Task: estimate the DFT (r2SCAN) result for a Hᵢ center in Sc₁₆Pt₇Ge₈ (P1).
Answer: binding energy of one added H atom 1.06 eV, volume that one added H atom takes up -0.1 Å³ and change of the cell's net moment with one H atom added -0.99 μB

Q: What does DFT (r2SCAN) give for a Hᵢ center in LiCaMgPd₁₃Si₂ (P4mm)?
A: The binding energy of one added H atom is 0.61 eV, the volume that one added H atom takes up is 2.3 Å³ and the change of the cell's net moment with one H atom added is 0.95 μB.

Q: What does DFT (r2SCAN) give for a Hᵢ center in Lu₂NiSb₂ (R3m)?
A: The binding energy of one added H atom is -0.73 eV, the volume that one added H atom takes up is 2.5 Å³ and the change of the cell's net moment with one H atom added is 0.00 μB.

Q: What does DFT (r2SCAN) give for a Hᵢ center in CaScMg₇Sn (P4/mmm)?
A: The binding energy of one added H atom is 0.92 eV, the volume that one added H atom takes up is 0.9 Å³ and the change of the cell's net moment with one H atom added is 1.6 μB.

Task: estimate the DFT (r2SCAN) result for a Hᵢ center in ZrWC₂ (R-3m) (remark: in a cell of 12 atoms).
Answer: binding energy of one added H atom -1.27 eV and volume that one added H atom takes up 5.7 Å³

Task: estimate the DFT (r2SCAN) result for a Hᵢ center in TaWReC₂N (Amm2).
Answer: binding energy of one added H atom -1.48 eV, volume that one added H atom takes up 2.8 Å³ and change of the cell's net moment with one H atom added 0.00 μB

Task: estimate the DFT (r2SCAN) result for a Hᵢ center in CoNi₆Ge (Fm-3m).
Answer: binding energy of one added H atom -0.02 eV, volume that one added H atom takes up 2.1 Å³, change of the cell's net moment with one H atom added -0.52 μB and net moment lost on adding one H atom 0.52 μB

Q: What does DFT (r2SCAN) give for interstitial H in TiAl7 (Fm-3m)?
A: The binding energy of one added H atom is -0.68 eV, the volume that one added H atom takes up is 4.1 Å³ and the change of the cell's net moment with one H atom added is 0.00 μB.